According to HSE06 ΔSCF on r2SCAN+rVV10 geometries, a surface Zr atom (bonded to 7 O; 1.6 Å below the adsorbate-free surface's top heavy atom) beside reacted H2O2 (split into HO2 (on Zr) and H (on O)) on hydroxylated monoclinic ZrO₂ (-111) facet with 4.5 μ-OH groups per nm² (at a coverage of 0.75/nm²) (remark: its lab check passed, but had no case like this; its calibration, in a metal, may not carry over; other products may be lower; less sure for a transition metal in a compound) has a Zr 3d5/2 core-electron binding energy (CEBE) from the adsorbate-free substrate's vacuum level on a scale anchored to one measured line of 185.92 eV.